First-principles data

| formula | system | functional | remark | result |
|---|---|---|---|---|
| gaseous SiMe2(OH)⁻ | singlet, anion of: hydroxodimethylsilicon | ωB97X-D3(BJ) | - | Hirshfeld charge q(Si) -0.16 e; Hirshfeld group charge of each methyl ligand -0.28 e; q_Hirshfeld(OH) -0.28 e |
| gas-phase EI fragmentation ZrHF3 + e⁻ → [ZrF3]⁺ + H + 2e⁻ | - | B2GP-PLYP-D3(BJ)//ωB97X-D3(BJ) | not checked against measurements | 0 K thermochemical threshold energy 11.00 eV |
| amorphous Al2O3 with 7.2 OH per nm² | reaction O-H* + MoCl5 → O-MoCl4* + HCl at a full inhibitor layer of HCOOH (bound by HCOOH + OH* → CHO2* + H2O; 4.5 per nm²), 1.11 nm² cell, gas at 10 Pa | transition-state theory on r2SCAN+rVV10 | not checked against measurements; an unconfirmed saddle; one patch of a glass that a learned potential made; other bonds change too; the slab has a lower form; with estimated vibrations | log10 of the net rate per site in s⁻¹ at 250 °C, for this reaction in the absence of competing ones -9.2; log10 of the net rate per site in s⁻¹ at 400 °C, for this reaction in the absence of competing ones -7.5; log10 of the net rate per site in s⁻¹ at 550 °C, for this reaction in the absence of competing ones -6.3 |
| gas-phase reaction Ga(OtBu)3 + H2S → Ga(OtBu)2(SH) + tBuOH | - | ωB97M(2)//PBE0-D3(BJ) | not checked against measurements; the reactants first form a complex; the barrier from the reactants' complex may be much higher | single-step enthalpy of the transition state relative to separated reactants at 298 K -17.4 kJ mol⁻¹ |
| amorphous In-Ga-Zn-O (In:Ga:Zn = 2:1:1) | Zn atom (neighbours O at 1.88, 2.04, 2.18 and 2.21 Å; H at 1.93 Å; nearest metal Ga at 2.85 Å; 1.93 Å from the defect) at an O vacancy holding one H (charge +1; as H on metal; the missing O was bonded to 2 In and 2 Zn; nearest metals Zn at 2.0 Å, In at 2.2 Å, In at 2.2 Å, Zn at 2.5 Å and Zn at 3.5 Å) | DFT (r2SCAN) | not checked against measurements; a learned potential made the glass; without the cell's charged background, about 0.2 eV higher per unit of positive charge; with the core hole its sign may differ | Zn 1s binding energy shift in the initial-state approximation, relative to the Zn mean in the pristine film 0.71 eV; ΔEB(Zn 1s, initial state) with respect to the same site in the defect-free cell 0.81 eV |
| amorphous In-Ga-Zn-O (In:Ga:Zn = 10:1:1) | In atom (bonded to 5 O at 2.07 to 2.21 Å), quenched sample no. 2, free of defects | DFT (r2SCAN) | such values missed their lab check, which had only other elements; a learned potential made the glass | ¹¹⁵In quadrupolar coupling constant C_Q 355 MHz; ηQ 0.54 |
| orthorhombic antipolar Hf0.5Zr0.5O2 (space group No. 61, Pbca) containing yttrium on 6.25% and tantalum on 6.25% of its cation sites | cell and ions relaxed to zero stress, single Hf14Zr14Y2Ta2O64 SQS cell | r2SCAN+rVV10 | - | cell volume normalized per cation site 33.41 Å^3 |
| polar Pca2_1 Hf0.5Zr0.5O2(001) slab between the Ta faces of two TaN(111) electrodes shorted together | 8 cation planes thick, ordered alloy, rock-salt TaN strained to fit the film, abrupt single-domain model, polarization counted from cubic fluorite, polarized from bottom to top, with one O moved from the film's outermost layer into the electrode at the bottom interface, one per 79 Å², neutral cell | r2SCAN+rVV10 | not checked against measurements; an electrode reconstructed; the defect is spread over several sites | vacancy–Zr NN distance in the optimized structure 2.59 angstrom; vacancy–Ta NN distance in the optimized structure 2.14 angstrom; vacancy–O NN distance in the optimized structure 2.51 angstrom; vacancy–N NN distance in the optimized structure 2.72 angstrom; vacancy–Hf NN distance in the optimized structure 2.32 angstrom; distance from the moved O to the nearest Ta (after relaxation) 2.27 Å |
| SiO2 over Si3N4 | O atom (bonded to 2 Si at 1.65 to 1.67 Å with an angle of 140°; 2.4 Å from the defect's centre; 2.7 Å into the amorphous SiO2 from the interface) at an O vacancy (charge 0; 4.0 Å into the amorphous SiO2 from the interface) in a stack | r2SCAN ΔSCF on HSE06 geometries | atoms' shifts narrowly missed their lab check; one small model of the interface | O 1s CLS vs. mean BE inside defect-free a-SiO2 -0.23 eV |
| gaseous Mo(CF3)Cl5 | name: pentachloro(trifluoromethyl)molybdenum | binary-encounter-Bethe (BEB) theory on Hartree-Fock orbitals with an ωB97M-V threshold | not checked against measurements; Hartree-Fock's electronic state may differ from DFT's | σ_max (total electron-impact ionization) 21.9 Å²; electron impact energy at maximum σ_ion 83 eV |
| the Σ17 (410)[001] symmetric tilt grain boundary in fcc Ag | - | PBEsol + Landauer transport | the same calculation in r2SCAN missed its lab check | resistance–area product (RA) 0.135 fΩ m²; mean electron reflection probability 10.5 %; G/A (Landauer) 0.7792 ×10¹⁵ S/m² |
| gas-phase dissociation As(tBu)Cl2⁻ → As(tBu)Cl + Cl⁻ | - | ωB97M-V//ωB97X-D3(BJ) | not checked against measurements | dissociation energy at 0 K 1.02 eV |